DFT results

CeCu2Al3 (space group P6/mmm) / DFT (r2SCAN) / free-carrier plasma frequency: 3.94 eV / root-mean-square Fermi velocity: 5.28 ×10⁵ m/s / figure of merit ρ0λ: 18.1 ×10⁻¹⁶ Ω m² / minimum unscreened plasma frequency: 3.62 eV / plasma frequency along the direction where it is highest: 4.09 eV / electrical resistivity times electron mean free path (ρ·λ) for transport along the best axis: 16.5 ×10⁻¹⁶ Ω m²
Au6ZnSb (space group P4/mmm) / DFT (r2SCAN) / free-carrier plasma frequency: 5.85 eV / root-mean-square Fermi velocity: 8.31 ×10⁵ m/s / figure of merit ρ0λ: 12.8 ×10⁻¹⁶ Ω m² / minimum unscreened plasma frequency: 5.43 eV / plasma frequency along the direction where it is highest: 6.05 eV / electrical resistivity times electron mean free path (ρ·λ) for transport along the best axis: 12.1 ×10⁻¹⁶ Ω m²
NbCoPt6 (space group C2/m) / DFT (r2SCAN) / free-carrier plasma frequency: 3.41 eV / root-mean-square Fermi velocity: 3.20 ×10⁵ m/s / figure of merit ρ0λ: 15.7 ×10⁻¹⁶ Ω m² / minimum unscreened plasma frequency: 3.31 eV / plasma frequency along the direction where it is highest: 3.56 eV / electrical resistivity times electron mean free path (ρ·λ) for transport along the best axis: 14.6 ×10⁻¹⁶ Ω m²
Zr4CN3 (space group R-3m) / DFT (r2SCAN) / free-carrier plasma frequency: 6.79 eV / root-mean-square Fermi velocity: 8.68 ×10⁵ m/s / figure of merit ρ0λ: 9.75 ×10⁻¹⁶ Ω m² / minimum unscreened plasma frequency: 5.97 eV / plasma frequency along the direction where it is highest: 7.17 eV / electrical resistivity times electron mean free path (ρ·λ) for transport along the best axis: 8.90 ×10⁻¹⁶ Ω m²
Cu4Al (space group I4/m) / DFT (r2SCAN) / free-carrier plasma frequency: 8.55 eV / root-mean-square Fermi velocity: 11.0 ×10⁵ m/s / figure of merit ρ0λ: 7.67 ×10⁻¹⁶ Ω m² / minimum unscreened plasma frequency: 8.54 eV / plasma frequency along the direction where it is highest: 8.56 eV / electrical resistivity times electron mean free path (ρ·λ) for transport along the best axis: 7.67 ×10⁻¹⁶ Ω m²
MnGa (space group I4/mmm) / DFT (r2SCAN) / free-carrier plasma frequency: 4.70 eV / root-mean-square Fermi velocity: 4.55 ×10⁵ m/s / figure of merit ρ0λ: 10.9 ×10⁻¹⁶ Ω m² / minimum unscreened plasma frequency: 3.52 eV / plasma frequency along the direction where it is highest: 5.19 eV / electrical resistivity times electron mean free path (ρ·λ) for transport along the best axis: 9.04 ×10⁻¹⁶ Ω m²
ScPt (space group Cmcm) / DFT (r2SCAN) / free-carrier plasma frequency: 4.27 eV / root-mean-square Fermi velocity: 4.78 ×10⁵ m/s / figure of merit ρ0λ: 14.2 ×10⁻¹⁶ Ω m² / minimum unscreened plasma frequency: 2.70 eV / plasma frequency along the direction where it is highest: 5.53 eV / electrical resistivity times electron mean free path (ρ·λ) for transport along the best axis: 9.55 ×10⁻¹⁶ Ω m²
CaPtInSn (space group Amm2) / DFT (r2SCAN) / free-carrier plasma frequency: 4.18 eV / root-mean-square Fermi velocity: 7.09 ×10⁵ m/s / figure of merit ρ0λ: 21.5 ×10⁻¹⁶ Ω m² / minimum unscreened plasma frequency: 3.70 eV / plasma frequency along the direction where it is highest: 4.82 eV / electrical resistivity times electron mean free path (ρ·λ) for transport along the best axis: 16.1 ×10⁻¹⁶ Ω m²
ZrTa3C4 (space group Pm-3m) / DFT (r2SCAN) / free-carrier plasma frequency: 7.18 eV / root-mean-square Fermi velocity: 8.99 ×10⁵ m/s / figure of merit ρ0λ: 8.65 ×10⁻¹⁶ Ω m²
IrSi2 (space group Fm-3m) / DFT (r2SCAN) / free-carrier plasma frequency: 6.54 eV / root-mean-square Fermi velocity: 8.88 ×10⁵ m/s / figure of merit ρ0λ: 10.6 ×10⁻¹⁶ Ω m²
Sc2Ga3Sn3 (space group Pmmm) / DFT (r2SCAN) / free-carrier plasma frequency: 5.94 eV / root-mean-square Fermi velocity: 8.54 ×10⁵ m/s / figure of merit ρ0λ: 12.8 ×10⁻¹⁶ Ω m² / minimum unscreened plasma frequency: 5.04 eV / plasma frequency along the direction where it is highest: 6.39 eV / electrical resistivity times electron mean free path (ρ·λ) for transport along the best axis: 11.5 ×10⁻¹⁶ Ω m²
Ba2YSe3 (space group C2/m) / r2SCAN+rVV10 / free-carrier plasma frequency: 3.17 eV / root-mean-square Fermi velocity: 6.24 ×10⁵ m/s / figure of merit ρ0λ: 31.0 ×10⁻¹⁶ Ω m² / minimum unscreened plasma frequency: 3.01 eV / plasma frequency along the direction where it is highest: 3.26 eV / electrical resistivity times electron mean free path (ρ·λ) for transport along the best axis: 29.5 ×10⁻¹⁶ Ω m²